When an atomically thin sheet of ZrTeS<sub>4</sub> in P2/m, no. 10 (1L) is calculated with r2SCAN+D3(BJ) (remark: doubtful), the orientationally averaged effective hole mass (harmonic average) is 0.313 mₑ. When CaMgTe<sub>2</sub>O<sub>8</sub> in P-3m1, no. 164 is calculated with GGA-PBEsol (remark: doubtful), the orientationally averaged effective hole mass (harmonic average) is 5.857 mₑ.